Task: estimate the HSE06 hybrid DFT result for a copper-on-platinum substitution (Cu_Pt) (site 1 of 4) in Pt8YLa3 [Cm] (1 out of 24).
Answer: substitution energy 1.27 eV